First-principles data

Q: What does DD-r2SCAN give for a nearest-neighbor In_Hf–Lu_Hf pair in monoclinic hafnium oxide (P2_1/c, monoclinic) (net spin moment: 1 μB for charge -1, 0 μB for charge -2, metastable defect configuration for charge -1) (remark: one charge is never the lowest (negative U); the pair isn't bound at some charges; such values missed their lab check)?
A: The vertical emission energy for radiative capture of an electron by the defect in charge state -1 is 4.03 eV.

Task: estimate the HSE06 ΔSCF on r2SCAN geometries result for a Bi_In center in cubic indium phosphide (F-43m, cubic) (charge 0, atom: P with 3 In at 2.54 to 2.55 Å and 1 Bi at 2.75 Å, 2.7 Å from the defect) (remark: such values missed their lab check, which had only other elements; one k-point can split like atoms by about 0.3 eV).
Answer: change in phosphorus 2p binding energy from its perfect-crystal value -0.30 eV

Q: What does PBE0-D3(BJ)/SMD//B3LYP-D4 give for the aqueous cleavage of the Si-C bond of Si(OH)2-CH2 in the ring Si(OH)2CH2(SiH2CH2) (a cluster model of SiC or SiCO) by acid hydrolysis with H3O⁺ (direct mechanism with no adduct intermediate, 3 additional explicit waters, etchant concentration 1 mol/L) (remark: this method missed its lab check; probably too high, as the hydronium must stay beside the bond)?
A: The ΔG of the reactant complex vs. separated reactants (25 °C) is 28.2 kJ/mol, the Gibbs energy of the transition state relative to the separated reactants (Si-O forming, Si-C breaking and H transfer, 25 °C) is 107.2 kJ/mol and the Gibbs free energy change from the separated reactants to the product complex at 25 °C is -124.4 kJ/mol.

Task: estimate the harmonic transition-state theory on r2SCAN+rVV10//rev-vdW-DF2 result for the SiHCl3* → SiCl3* + H* elementary reaction on Si-terminated IrSi ((011) facet, axes b < a < c) with an Ir precoverage of 19.1 per nm² (surface cell area 1.57 nm²) (remark: the same calculation in rev-vdW-DF2 missed its lab check on clean surfaces' barriers; the surface itself rearranges; it may split as it lands; may be too fast, as any rise to the separated fragments isn't counted; further bonds break past the saddle).
Answer: log10 of the forward rate constant in s⁻¹ at 200 °C 9.5, log10 of the forward rate constant in s⁻¹ at 300 °C 10.0 and log10 of the forward rate constant in s⁻¹ at 400 °C 10.4